DFT results

With DFT (r2SCAN), we obtain for monoclinic Ge4Bi3SbTe10 in #6 (remark: doubtful: the k-mesh, or the interpolation on it, may be too coarse) a mixing energy relative to Ge2Sb2Te5 and Ge2Bi2Te5 in the Cm structure of 2.288 meV per atom.